Simulation summary

Be3ZnTe4 (P-43m, cubic)
functional: r2SCAN+rVV10
formation energy: -0.5 eV per atom

Ti5CaO11 (Pnma, orthorhombic)
functional: HSE06
formation energy: -3.2 eV per atom